Calculated properties

r2SCAN predicts that Lu(CH3ON)2(HCO2)3 in C2 has a c$_{v}$ at 298 K of 0.749 kJ/(kg K).